With r²SCAN, we obtain for LuZr$_2$Ga$_3$ (Cmcm, No. 63) a density of 7.82 g/cm³ and a DOS(E$_F$) of 0.55 per eV per atom.
Calculations on SrCaSn2N4 (R-3m) with HSE06 yield a theoretical bandgap of 2.54 eV.
With r²SCAN, we obtain for Na$_2$LiCuF$_6$ (Fm-3m, No. 225) a magnetic moment per atom of 0.00 μB/atom.
With the RPA on the volume (on PBEsol's orbitals), we obtain for tetragonal RbLi₃TiO₄ (I4/m) a RPA equilibrium volume of 12.38 Å³/atom.
Calculations on La$_3$O$_4$ (P-3m1, No. 164) with PBEsol yield a magnetic moment per atom of 0.00 μB/atom.
With r²SCAN, we obtain for Ce2AuN2Br (P21/m) a magnetic moment per atom of 0.00 μB/atom.
With r²SCAN, we obtain for Ca$_2$Rh$_3$Si (P6$_3$/mmc, No. 194) a ΔH$_f$ of -0.67 eV per atom.
With PBE, we obtain for perovskite thulium cobaltite a density of 8.99 g/cm³ and a decomposition energy (negative if stable) of 20 meV per atom.